Calculated properties

Within DD-PBE0+SOC, Mg2LaTaO6 in P21/c is found to have a calculated band gap of 6.3 eV.
Within DD-r2SCANH, MgMnSe$_{2}$ in Cm (remark: not the ground state) is found to have a calculated band gap of 2.9 eV.
Within HSE, W$_{3}$Te$_{2}$S$_{4}$ in P1 is found to have a calculated band gap of 1.4 eV.
Within LDA, MgBr2 in R-3m is found to have a calculated band gap of 4.1 eV. In the lab, MgBr2 (P-3m1) shows a band gap of 8.2 eV.
pyrophyllite dehydroxylate (Al$_{2}$Si$_{4}$O$_{11}$) (under uniaxial strain of +1.5% in the [010] direction) was studied in HSE06+D3(BJ), where its calculated band gap equals 6.2 eV.
Sc$_{3}$Cu$_{2}$Zn$_{3}$ in P$\bar{6}$2m (keeping the Sc$_{3}$Pd$_{2}$Zn$_{3}$ lattice) was studied in rev-vdW-DF2, where its calculated band gap equals 0.0 eV.
Within GGA-PBEsol, MgZrCo in Cmcm (pressure: 9 GPa) is found to have a calculated band gap of 0.0 eV.
Within HSE12s, PbSi$_{3}$ in P3m1 (keeping the SnSi$_{3}$ lattice) is found to have a calculated band gap of 0.0 eV.
Within M06-SX, SnPbSeTe in P6$_{3}$mc (keeping the SnCdSeTe lattice) is found to have a calculated band gap of 0.0 eV.
Hg$_{3}$In$_{3}$As$_{2}$PSe$_{3}$ in Cm (+1.5% (010) biaxial strain) was studied in HSE, where its calculated band gap equals 0.2 eV.
Within N12-SX, rock-salt zinc oxide is found to have a calculated band gap of 2.7 eV. In the lab, ZnO (wurtzite, P63mc) shows a band gap of 3.2 eV.
NaCl (sodium chloride) (+1.6% (110) biaxial strain) was studied in QSGW, where its calculated band gap equals 9.3 eV. Experimentally, unstrained NaCl (Fm-3m) has a band gap of 8.6 eV (298 K).
Nb$_{8}$Al in Fmmm was studied in GGA-PBEsol, where its calculated band gap equals 0.0 eV.
YPd$_{2}$AgGa$_{2}$ in P$\bar{3}$m1 was studied in r²SCAN, where its calculated band gap equals 0.0 eV.
Within r2SCAN+SOC, Ca$_{2}$YN$_{2}$ in C2/m is found to have a calculated band gap of 0.0 eV.
ordered Sn$_{0.25}$Si$_{0.75}$ in Cm (keeping the GeSi$_{3}$ lattice) was studied in HISS, where its calculated band gap equals 0.8 eV.
AgBS$_{2}$ in I$\bar{4}$2d ((001) in-plane biaxial strain of -3%, no out-of-plane cell relaxation) was studied in HSE, where its calculated band gap equals 2.8 eV.
Within r²SCAN, TiTa$_{2}$Ir in P4$_{2}$/mmc is found to have a calculated band gap of 0.0 eV.
Within r²SCAN, ordered Cd$_{0.5}$Zn$_{0.5}$S in P$\bar{4}$m2 (under uniaxial strain of +1.6% in the [001] direction) is found to have a calculated band gap of 1.9 eV.
Within GW (G0W0 from r2SCAN), Be2Zn3Se5 in R3m is found to have a calculated band gap of 3.3 eV.
paraguanajuatite (bismuth selenide) (under uniaxial strain of -1.2% in the [11$\bar{2}$0] direction) was studied in HSE06+D3(BJ), where its calculated band gap equals 0.6 eV. When unstrained Bi2Se3 (tetradymite, R-3m) is measured, the band gap is 0.27 eV (298 K).
Within r2SCANh, Sn2Si3Ge5 in R3m (+2.25% shear strain between [0001] and [1-100]) is found to have a calculated band gap of 0.5 eV.
Within SOGGA11, AuBSe$_{2}$ in I$\bar{4}$2d is found to have a calculated band gap of 1.0 eV.
Within TPSSh, In$_{5}$AlSb$_{6}$ in P$\bar{4}$m2 is found to have a calculated band gap of 0.5 eV.